formula, case, functional, remark, result
bare TiN(100), "reaction [C2H6N]* + Mo(cht)(CO)3 → [C2H6N]Mo(cht)(CO)2* + CO (Mo(cht)(CO)3 = tricarbonyl(cycloheptatriene)molybdenum) at a full inhibitor layer of bis(dimethylamino)dimethylsilane (bound by SiMe2(NMe2)2 → SiC4H12N* + C2H6N*; 1.1 per nm²), 1.78 nm² cell, gas at 10 Pa", transition-state theory on r²SCAN+rVV10, "not checked against measurements; a spectator ligand has slipped on or left its metal; from a constrained structure, not a true saddle; the true top may be higher; with estimated vibrations", log10 of the first-order pre-exponential factor for reaction of the adsorbed species in s⁻¹ at 250 °C 13.1
non-crystalline SiO2 with 4.1 surface OH groups per square nanometer, "reaction O-H* + RuCpEt(CO)2 → O-Ru(C5H5)(CO)2* + C2H6 (RuCpEt(CO)2 = dicarbonyl(cyclopentadienyl)(ethyl)ruthenium) at a full inhibitor layer of acetic acid (bound by AcOH + OH* → C2H3O2* + H2O; 3.4 per nm²), less one molecule per cell,, 1.45 nm² cell, gas at 10 Pa", transition-state theory on r²SCAN+rVV10, not checked against measurements; one patch of a glass that a learned potential made; the slab has a lower form; with estimated vibrations, log10 of the first-order pre-exponential factor for reaction of the adsorbed species in s⁻¹ at 250 °C 12.9; log10[k(250 °C)/s⁻¹] for the adsorbed precursor state reacting -2.5
monoclinic HfO2(-111) hydroxylated to 2.3 OH/nm² at terminal sites and 2.3 OH/nm² at bridging sites, "reaction MoO2Cl2 → MoO2Cl* + Cl* at a full inhibitor layer of (dimethylamino)trimethylsilane (bound by SiMe3(NMe2) + H* → SiC3H9* + C2H7N; 3.1 per nm²), 1.31 nm² cell", HSE06-D3(BJ)//r²SCAN+rVV10, not checked against measurements; in the adsorbed product the ligand only bridges to the surface, ΔE_rxn (separated reactants → adsorbed products) -0.68 eV
"GaN(0001), with OH on three in four of the top Ga atoms and H2O on the rest", "reaction O-H* + MoCl5 → O-MoCl4* + HCl, 1.05 nm² cell, gas at 10 Pa", transition-state theory on rev-vdW-DF2//r²SCAN+rVV10, "this method missed its lab check on sticking probabilities; a higher saddle may lie on the way; a lower, reacted state exists; includes a surface proton's move; other bonds change too; the polar slab has an unscreened field; the slab has a lower form", "log10 of the site-normalized net reaction rate in s⁻¹ at 150 °C, with competing channels neglected -0.8; log10 of the site-normalized net reaction rate in s⁻¹ at 250 °C, with competing channels neglected 1.6; log10 of the site-normalized net reaction rate in s⁻¹ at 350 °C, with competing channels neglected 1.2; log10 of the site-normalized net reaction rate in s⁻¹ at 450 °C, with competing channels neglected 0.6"
"amorphous Si2N2O surface terminated with 1.7 NH2, 3.4 OH and 3.4 NH groups per nm²", "tetrakis(dimethylamido)hafnium adsorbed on a full inhibitor layer of (dimethylamino)trimethylsilane (bound by SiMe3(NMe2) + H* → SiC3H9* + C2H7N; 2.5 per nm²), 1.18 nm² cell, gas at 10 Pa", transition-state theory on rev-vdW-DF2//r²SCAN+rVV10, not checked against measurements; one patch of a glass that a learned potential made; the slab has a lower form; with estimated vibrations, "lg θ_eq for molecular adsorption at 250 °C, with no reactions considered -10.9"
amorphous WO3 with 4.1 OH/nm² (model of the native oxide on W), "reaction O-H* + Mo(PhEt)2 → O-Mo(PhEt)(PhEt·H)* (Mo(PhEt)2 = bis(ethylbenzene)molybdenum), 1.46 nm² cell", HSE06-D3(BJ)//r²SCAN+rVV10, not checked against measurements; its electronic state is in doubt; one patch of a glass that a learned potential made; the path runs on past a lower product, ΔE_rxn (separated reactants → adsorbed products) -1.10 eV
clean (110) surface of NiAl, "reaction Hf(MeCp)2Me(OMe) → Hf(MeCp)2(OMe)* + Me* (Hf(MeCp)2Me(OMe) = methoxo(methyl)bis(methylcyclopentadienyl)hafnium), 0.92 nm² cell", r²SCAN+rVV10, not checked against measurements, "reaction energy from the separated reactants to the adsorbed products, with the surface annealed -0.87 eV"
clean Ru(0001) surface, "reaction C6H18NSi2* → CH2* + C5H16NSi2* at a full inhibitor layer of hexamethyldisilazane (bound by SiMe3(NHSiMe3) → Si2C6H18N* + ½ H2; 1.9 per nm²), 1.57 nm² cell", rev-vdW-DF2//r²SCAN+rVV10, r2SCAN+rVV10 missed its lab check on layers' densities and losses, activation energy barrier 0.14 eV
"Si0.5Ge0.5(100) surface in which each Si–Ge dimer has OH on Si and H on Ge, with the OH alternating between the two sides of the row", "reaction Ge-H* + Ru(tmm)(CO)3 → Ge-Ru(CO)3(tmm·H)* (Ru(tmm)(CO)3 = tricarbonyl(trimethylenemethane)ruthenium) at a full inhibitor layer of (dimethylamino)trimethylsilane (bound by SiMe3(NMe2) + H* → SiC3H9* + C2H7N; 3.3 per nm²), less one molecule per cell,, 1.22 nm² cell, gas at 10 Pa", transition-state theory on optB88-vdW//r²SCAN+rVV10, "not checked against measurements; from a constrained structure, not a true saddle; one random arrangement of the alloy; with estimated vibrations", log10[k(250 °C)/s⁻¹] for the adsorbed precursor state reacting -1.0
"hydroxylated rutile SnO2(110), with 4.7 terminal OH and 4.7 bridging OH per nm²", "reaction O-H* + MoCl5 → O-MoCl4* + HCl at a full inhibitor layer of (dimethylamino)trimethylsilane (bound by SiMe3(NMe2) + H* → SiC3H9* + C2H7N; 2.3 per nm²), less one molecule per cell,, 1.29 nm² cell, gas at 10 Pa", transition-state theory on optB88-vdW//r²SCAN+rVV10, not checked against measurements; sensitive to the slab's thickness; with estimated vibrations, "log10 of the site-normalized net reaction rate in s⁻¹ at 250 °C, with competing channels neglected 4.1; log10 of the site-normalized net reaction rate in s⁻¹ at 400 °C, with competing channels neglected 3.8; log10 of the site-normalized net reaction rate in s⁻¹ at 550 °C, with competing channels neglected 3.2"
dimerized Si(100)-(2×1) slab bearing one NH2 per dimer along one side of the row and one H per dimer along the other, "reaction [C4H9S]* + Hf(NMe2)4 → NMe2* + [C4H9S]Hf(NMe2)3 (Hf(NMe2)4 = tetrakis(dimethylamido)hafnium) at a full inhibitor layer of butanethiol (bound by BuSH + NH2* → C4H9S* + NH3; 3.4 per nm²), 1.18 nm² cell", optB88-vdW//r²SCAN+rVV10, not checked against measurements, apparent activation energy relative to the separated reactants 1.23 eV; activation barrier from the adsorbed state 2.15 eV; ΔE_rxn (separated reactants → adsorbed products) -1.29 eV; ΔE_r for non-interacting reactants going to non-interacting products 0.07 eV
H/Ge(100)-(2×1) at one H per dimer atom, "reaction Ge-H* + SiCl4 → Ge-Cl* + SiHCl3, 1.28 nm² cell, gas at 10 Pa", transition-state theory on r²SCAN+rVV10, this method missed its lab check on sticking probabilities, "log10 of the site-normalized net reaction rate in s⁻¹ at 150 °C, with competing channels neglected -14.4; log10 of the site-normalized net reaction rate in s⁻¹ at 250 °C, with competing channels neglected -11.5; log10 of the site-normalized net reaction rate in s⁻¹ at 350 °C, with competing channels neglected -9.6; log10 of the site-normalized net reaction rate in s⁻¹ at 450 °C, with competing channels neglected -8.2"
(2×1)-O/W(110) with 1/2 ML of O at 3-fold sites, "reaction Ru(EtCp)2 → C14H17Ru* + H* (by C-H scission, on the surface's metal atoms; Ru(EtCp)2 = bis(ethylcyclopentadienyl)ruthenium) at a full inhibitor layer of aniline (bound by aniline → C6H6N* + ½ H2; 3.5 per nm²), 1.70 nm² cell", rev-vdW-DF2//r²SCAN+rVV10, "not checked against measurements; the inhibitors move aside, over an unknown barrier", ΔE_rxn (separated reactants → adsorbed products) 1.92 eV
"β-Si3N4(0001) with 6.0 OH and 6.0 NH per nm², carrying the product of O-H* + Ru(cymene)(chd) → O-Ru(cymene)(chd·H)*", "reaction Ru(cymene)(chd·H)* + H2 → RuH(cymene)(chd·H)* + H* (with that H on an atom that held the fragment), 1.50 nm² cell", HSE06-D3(BJ)//r²SCAN+rVV10, "not checked against measurements; a product has no bond to the surface, and might desorb; other bonds change too; the slab has a lower form", "reaction energy from the separated reactants to the adsorbed products, with the surface annealed -0.55 eV"
"amorphous Al2O3 with 7.2 OH per nm², carrying the product of O-H* + Ru(C6H6)(chd) → O-Ru(C6H6)(chd·H)*", "reaction Ru(C6H6)(chd·H)* + H2 → RuH(C6H6)* + chd·H2, 1.11 nm² cell, gas at 10 Pa", transition-state theory on rev-vdW-DF2//r²SCAN+rVV10, not checked against measurements; a higher saddle may lie on the way; a lower path may exist; one patch of a glass that a learned potential made; the slab has a lower form, "log10 of the site-normalized net reaction rate in s⁻¹ at 150 °C, with competing channels neglected -10.7; log10 of the site-normalized net reaction rate in s⁻¹ at 250 °C, with competing channels neglected -7.2; log10 of the site-normalized net reaction rate in s⁻¹ at 350 °C, with competing channels neglected -4.8; log10 of the site-normalized net reaction rate in s⁻¹ at 450 °C, with competing channels neglected -3.1"
clean Cu(111) surface, "reaction Ru(chd)(CO)3 → Ru(chd)(CO)2* + CO* (Ru(chd)(CO)3 = tricarbonyl(1,3-cyclohexadiene)ruthenium) at a full inhibitor layer of pyridine (bound by pyridine → C5H4N* + ½ H2; 4.7 per nm²), less one molecule per cell,, 1.48 nm² cell", r²SCAN+rVV10, "not checked against measurements; an unconfirmed saddle; the inhibitors move aside, over an unknown barrier", "apparent activation energy relative to the separated reactants 0.63 eV; activation barrier from the adsorbed state 1.30 eV; shift of the transition-state energy by the inhibitor, inhibited less uninhibited surface, each at its best site 1.68 eV"
"wurtzite CoO(0001) with 5.7 bridging OH per nm² (a model of cobalt's native oxide), carrying the product of Ru(EtCp)2 → C14H17Ru* + H* (by C-H scission, and then H2O leaves to the gas, taking the surface's OH with it)", "reaction Ru(EtCp)(C7H8)* + H2 → RuH(C7H8)* + EtCpH, 1.40 nm² cell", optB88-vdW//r²SCAN+rVV10, not checked against measurements; other bonds change too; the precursor's own reaction is doubtful; this method nearly closes the oxide's gap, ΔE_r for non-interacting reactants going to non-interacting products 1.94 eV; energy of desorption of the volatile product 0.96 eV
"AlN(0001), with NH2 on three in four of the top Al atoms and NH3 on the rest, carrying the product of Mo(MeCp)(CO)2(NO) → Mo(MeCp)(CO)(NO)* + CO", "reaction Mo(MeCp)(CO)(NO)* + H2 → Mo(MeCp)(CO)(NO)(H2) (which leaves the surface), 1.00 nm² cell", rev-vdW-DF2//r²SCAN+rVV10, not checked against measurements; the polar slab has an unscreened field, activation barrier from the adsorbed state 0.84 eV; apparent activation energy relative to the separated reactants 0.74 eV; ΔE_rxn (separated reactants → adsorbed products) -0.03 eV; ΔE_r for non-interacting reactants going to non-interacting products 0.48 eV; energy of desorption of the volatile product 0.51 eV
"amorphous MoO3, OH coverage 4.1 nm⁻² (native MoOx model)", "(1,3-cyclohexadiene)(p-cymene)ruthenium adsorbed, 1.46 nm² cell", r²SCAN+rVV10, not checked against measurements; one patch of a glass that a learned potential made, "adsorption energy of the intact molecule, negative when bound -1.97 eV"
"hydroxylated monoclinic ZrO2(-111), with 4.5 bridging OH per nm², carrying the product of Mo(C6H6)2 → Mo(C6H6)* + C6H6", "H2 adsorbed, 1.33 nm² cell", transition-state theory on optB88-vdW//r²SCAN+rVV10, not checked against measurements; the precursor's own reaction is doubtful, activation energy of non-dissociative desorption at 250 °C (Arrhenius) 0.03 eV; log10 of the rate coefficient for molecular desorption in s⁻¹ at 150 °C 12.7; log10 of the rate coefficient for molecular desorption in s⁻¹ at 250 °C 12.8; log10 of the rate coefficient for molecular desorption in s⁻¹ at 350 °C 12.9; log10 of the rate coefficient for molecular desorption in s⁻¹ at 450 °C 12.9
"Si(100)-(2×1) in which every dimer bears one OH and one H, with the OH lined up on the same side of the row, compared with amorphous SiO2 at 4.1 OH per nm²", "initial uptake of methoxo(methyl)bis(methylcyclopentadienyl)hafnium with no inhibitor, precursor at 10 Pa", transition-state theory on ωB97M-V//r²SCAN+rVV10 (no better than guessing on published processes), "r2SCAN+rVV10 missed its lab check on sticking probabilities; first steps on ideal surfaces, not a film's selectivity; one patch of a glass that a learned potential made; the reference surface relaxed to a lower form; the slab has a lower form; this approach missed its lab check on selectivity", log10 uptake-rate selectivity of hydroxylated Si over SiO2 at 150 °C -1.4; log10 uptake-rate selectivity of hydroxylated Si over SiO2 at 250 °C -1.7; log10 uptake-rate selectivity of hydroxylated Si over SiO2 at 350 °C -1.4
clean Pt(111) surface, "reaction Hf(NMe2)4 → C8H23HfN4* + H* (by C-H scission; Hf(NMe2)4 = tetrakis(dimethylamido)hafnium) at a full inhibitor layer of acetic acid (bound by AcOH → C2H3O2* + ½ H2; 7.2 per nm²), less one molecule per cell,, 1.67 nm² cell, gas at 10 Pa", transition-state theory on optB88-vdW//r²SCAN+rVV10, "not checked against measurements; a product has no bond to the surface, and might desorb; from a constrained structure, not a true saddle; with estimated vibrations", log10 of the reverse rate constant in s⁻¹ at 250 °C 10.3
"bare WC(0001), ending in W", "reaction Ru(tmm)(CO)3 → C7H5O3Ru* + H* (by C-H scission; Ru(tmm)(CO)3 = tricarbonyl(trimethylenemethane)ruthenium) at a full inhibitor layer of aniline (bound by aniline → C6H6N* + ½ H2; 3.4 per nm²), less one molecule per cell,, 0.88 nm² cell", rev-vdW-DF2//r²SCAN+rVV10, not checked against measurements; the layer has a lower form, "apparent activation energy relative to the separated reactants -1.26 eV; activation barrier from the adsorbed state 0.34 eV; shift of the transition-state energy by the inhibitor, inhibited less uninhibited surface, each at its best site 4.03 eV; ΔE_rxn (separated reactants → adsorbed products) -2.31 eV"
clean Mo(110) surface, "reaction MoOF4 → MoOF3* + F* at a full inhibitor layer of acetic acid (bound by AcOH → C2H3O* + O* + ½ H2; 3.9 per nm²), 1.54 nm² cell, gas at 10 Pa", transition-state theory on optB88-vdW//r²SCAN+rVV10, "not checked against measurements; the product can fall back, so it assumes a further step that takes 1 s; with estimated vibrations", "log10 of the site-normalized net reaction rate in s⁻¹ at 250 °C, with competing channels neglected -1.9; log10 of the site-normalized net reaction rate in s⁻¹ at 400 °C, with competing channels neglected -3.2; log10 of the site-normalized net reaction rate in s⁻¹ at 550 °C, with competing channels neglected -5.0"